With r2SCAN+rVV10, we obtain for the RbAgUS3(010) surface (space group Cmcm, no. 63) (outermost layer Rb, subsurface 2 S, from the bulk band edges) an ionization energy of 2.66 eV.

Calculations on the NbVO4(310) surface (space group I4_1md, no. 109) (outermost layer 2 O, subsurface NbV, from the bulk band edges) with r2SCAN+U yield an ionization energy of 5.99 eV.

With HSE06, we obtain for the Mg3Ta6O11(0001) surface (space group P-3m1, no. 164) (outermost layer a half-occupied layer of Mg, subsurface Mg and 3 O, from the bulk band edges) an ionization energy of 3.43 eV.

Calculations on the BaY2ZnO5(100) surface (space group Pnma, no. 62) (outermost layer 2 O, subsurface Y, from the bulk band edges) with HSE06 yield an ionization energy of 5.08 eV.